Calculated properties

hybrid DFT (HSE06) run on VO5P (#85), cobalt at the vanadium position finished: (+/-) charge transition level above the VBM = 1.01 eV, (+/-) charge transition level below the CBM = 2.09 eV, (-/2-) charge transition level above the VBM = 2.15 eV, (-/2-) charge transition level below the CBM = 0.95 eV
r2SCAN with HSE06 band edges run on alpha-AlLi5O4, interstitial hydrogen finished: (+/-) charge transition level above the VBM = 4.12 eV, (+/-) charge transition level below the CBM = 2.50 eV
DD-RSH-CAM run on CaGa2Se4 (Fddd), Ga on Ca's site, site 8a at 0.12 0.12 0.12 finished: (+/0) charge transition level above the VBM = 1.27 eV, (+/0) charge transition level below the CBM = 2.26 eV, (0/-) charge transition level above the VBM = 1.31 eV, (0/-) charge transition level below the CBM = 2.23 eV
hybrid DFT (HSE06) run on KNa2P3O9 (P-1), interstitial H finished: (+/-) charge transition level above the VBM = 4.09 eV, (+/-) charge transition level below the CBM = 3.07 eV